First-principles data

compound & case & theory & remark & result \\
\hline
amorphous phase of MgSiO3 & reaction Mg-O + NH3 → Mg-NH2 + H-O of one molecule with one Mg-O bond, at one 1.91 Å bond picked for a low transition state, with the attacked Mg bonded to 5 O, and the leaving O to 1 Si and 2 Mg at angles of 88° and 170° to the bond, at the transition state & r2SCAN+rVV10 & a learned potential made the glass; other bonds change too; the attacked bond doesn't fully break & net Bader charge of the magnesium atom under attack 1.71 e; q_Bader(leaving O) -1.54 e; Bader charge q of the N from the incoming molecule -1.56 e; QTAIM charge of the transferred H atom 0.66 e \\
amorphous phase of CaMgSi2O6 & reaction Mg-O + HF → Mg-F + H-O of one molecule with one Mg-O bond, typical Mg–O bond of 2.14 Å, with 4 O around the attacked Mg and 1 Si plus 3 Mg on the leaving O, at angles of 88°, 116° and 133° to the bond, after reaction & r2SCAN+rVV10 & a learned potential made the glass; other bonds change too; the molecule falls apart with no barrier & net Bader charge of the magnesium atom under attack 1.70 e; q_Bader(leaving O) -1.53 e; Bader charge q of the F from the incoming molecule -0.87 e; QTAIM charge of the transferred H atom 0.66 e \\